Simulation summary

amorphous HfO2 between TiN(001) electrodes with 5.2 more O per nm², N on O's site (2.1 Å into the amorphous HfO2 from the electrode's outer plane; nearest its centre are N at 0.0 Å, Ti at 1.7 Å and Hf at 2.1 Å) in a stack | PBEsol on r2SCAN geometries (remark: atoms' shifts narrowly missed their lab check; one small model of the interface; the stack has a lower, rebuilt form) | initial-state contribution to the defect-induced Ti 2p binding-energy shift of an atom 1.7 Å from the defect's center -1.01 eV | initial-state contribution to the defect-induced Hf 4f binding-energy shift of an atom 2.1 Å from the defect's center -0.17 eV | initial-state contribution to the defect-induced Hf 4f binding-energy shift of an atom 2.8 Å from the defect's center -0.07 eV | defect-induced initial-state O 1s binding-energy shift for one atom 2.8 Å from the defect center (lower-valued of 2 site types at that distance) -0.14 eV | defect-induced O 1s BE shift without final-state effects (one atom 2.8 Å from the defect center, higher signed value of the 2 site types there) 0.00 eV | initial-state contribution to the defect-induced N 1s binding-energy shift of an atom 2.9 Å from the defect's center 0.06 eV